DFT results

## Cd₃BeTe₄(110) slab (I4̄2m), terminated by CdBeTe₂ over Te and, on the other side, terminated by Te over 2 Cd
r2SCAN+rVV10 results
mean surface energy γ: 0.41 J/m^2
isotropic part of the mean tensile surface stress: 0.3 N/m

## SrIrGe₃(101) slab (I4mm), terminated by half a layer of Sr over Ge and Ir and, on the other side, terminated by half a layer of Sr over Ge and Ge
r2SCAN meta-GGA results
mean surface energy γ: 1.01 J/m^2
isotropic part of the mean tensile surface stress: 1.1 N/m

## Ba₅Al₅Si(101̄1) slab (P6̄m2), terminated by BaAl over 2 Ba and, on the other side, terminated by Al over Ba
r2SCAN meta-GGA results
mean surface energy γ: 0.63 J/m^2
isotropic part of the mean tensile surface stress: 0.2 N/m

## Ti₅TaO₁₂(111̄) slab (C2/m), terminated by 3 O over 3 Ti and, on the other side, terminated by 3 O over Ti₂Ta
r2SCAN meta-GGA results
mean surface energy γ: 1.00 J/m^2
isotropic part of the mean tensile surface stress: 0.4 N/m